Simulation summary

Co5Ni2Si2Ge2 (P3m1), +2% uniaxial strain along [11-20] / PBEsol / lattice parameter along the a axis 3.835 angstrom / lattice constant c 9.700 angstrom / volumetric mass density 8.120 g/cm³ / average nearest-neighbour interatomic distance 2.301 angstrom / shortest Si–neighbor distance in the first coordination shell 2.225 angstrom / first-shell Si bond distance (max.) 2.658 angstrom
GaB4As3PSb (P1), +1% isotropic strain within the (100) plane / r2SCAN / lattice parameter along the a axis 5.019 angstrom / cell parameter along the b axis 6.165 angstrom / lattice constant c 6.178 angstrom / volumetric mass density 5.124 g/cm³ / average nearest-neighbour interatomic distance 2.100 angstrom / shortest Sb–neighbor distance in the first coordination shell 2.292 angstrom